Computed values

LDA (VWN) run on InI (Cmcm), (010) surface, 18.6 Å film (remark: doubtful: it includes the strain energy of another functional's geometry) finished: surface energy σ = 0.16 J/m^2
RPBE run on In2AlNP2 (P3m1), (11-20) slab, 3.8 Å film (remark: doubtful: it includes the strain energy of another functional's geometry) finished: surface energy σ = 0.40 J/m^2
WC run on CdSiN2 (R3m), (11-20) slab, 6.3 Å film (remark: doubtful: it includes the strain energy of another functional's geometry) finished: surface energy σ = 0.71 J/m^2
PBE run on AuAg (Pmmn), (010) surface, 6.1 Å film (remark: doubtful: it includes the strain energy of another functional's geometry) finished: surface energy σ = 0.80 J/m^2